DFT results

Crystal & Symmetry & Method & Result \\
\hline
Pt6ZnGa & P4/mmm & r2SCAN & resistivity times mean free path along worst axis 8.84 ×10⁻¹⁶ Ω m² \\
La5Sb3 & P63/mcm & r2SCAN+rVV10 & resistivity times mean free path along worst axis 47.5 ×10⁻¹⁶ Ω m²; spin polarisation of current 42 % \\
Pt2CoGa & I4/mmm & r2SCAN & resistivity times mean free path along worst axis 18.5 ×10⁻¹⁶ Ω m²; spin polarisation of current 66 % \\
Mg$_5$Ag$_6$Ga & Immm & r2SCAN & resistivity times mean free path along worst axis 13.1 ×10⁻¹⁶ Ω m² \\
Sc$_2$Rh$_5$Ge & Pbam & r2SCAN & resistivity times mean free path along worst axis 26.2 ×10⁻¹⁶ Ω m² \\
CrAl$_5$ & P6$_3$22 & r2SCAN & resistivity times mean free path along worst axis 29.6 ×10⁻¹⁶ Ω m² \\
V$_2$Mo$_6$Al & C2/m & r2SCAN & resistivity times mean free path along worst axis 17.7 ×10⁻¹⁶ Ω m² \\
Y4Ni2InSn4 & C2/m & r2SCAN & resistivity times mean free path along worst axis 46.0 ×10⁻¹⁶ Ω m² \\
VNiZn$_2$ & P4/mmm & r2SCAN & resistivity times mean free path along worst axis 38.5 ×10⁻¹⁶ Ω m² \\
vulcanite CuTe & Pmmn & r2SCAN+rVV10 & resistivity times mean free path along worst axis 170 ×10⁻¹⁶ Ω m² \\
TaMn$_2$Al$_5$ & I4/mmm & r2SCAN & resistivity times mean free path along worst axis 18.6 ×10⁻¹⁶ Ω m²; spin polarisation of current -2 % \\
Ni$_2$Pd$_5$Au$_5$ & C2/m & r2SCAN & resistivity times mean free path along worst axis 15.1 ×10⁻¹⁶ Ω m²; spin polarisation of current 43 % \\
Nb5Si2As & I4/mcm & r2SCAN & resistivity times mean free path along worst axis 13.4 ×10⁻¹⁶ Ω m² \\
LaRhCuZn & R3m & r2SCAN & resistivity times mean free path along worst axis 26.0 ×10⁻¹⁶ Ω m² \\
Ba$_2$Cu$_2$As$_3$ & Cmcm & r2SCAN+rVV10 & resistivity times mean free path along worst axis 261 ×10⁻¹⁶ Ω m² \\
HfTaCo$_2$Ir$_2$Zn$_2$ & P$\bar{4}$m2 & r2SCAN & resistivity times mean free path along worst axis 20.5 ×10⁻¹⁶ Ω m² \\
Au$_4$InSb & Cm & r2SCAN & resistivity times mean free path along worst axis 48.5 ×10⁻¹⁶ Ω m² \\
Zr2TiZn5 & I4/mmm & r2SCAN & resistivity times mean free path along worst axis 63.0 ×10⁻¹⁶ Ω m² \\
SrPdGeN & P4/nmm & r2SCAN & resistivity times mean free path along worst axis 39.0 ×10⁻¹⁶ Ω m² \\
BiCrSe$_2$ & P2$_1$/m & r2SCAN+rVV10 & resistivity times mean free path along worst axis 574 ×10⁻¹⁶ Ω m² \\
Laves phase Mg$_2$Cu$_3$Si & - & r2SCAN & resistivity times mean free path along worst axis 20.6 ×10⁻¹⁶ Ω m² \\
LaFe$_9$Al$_4$ & I4/mcm & r2SCAN & resistivity times mean free path along worst axis 24.3 ×10⁻¹⁶ Ω m²; spin polarisation of current 68 % \\
V8Mn2Fe & C2/m & r2SCAN & resistivity times mean free path along worst axis 12.7 ×10⁻¹⁶ Ω m²; spin polarisation of current 36 % \\
La$_4$GaSn$_3$ & Pmm2 & r2SCAN & resistivity times mean free path along worst axis 208 ×10⁻¹⁶ Ω m² \\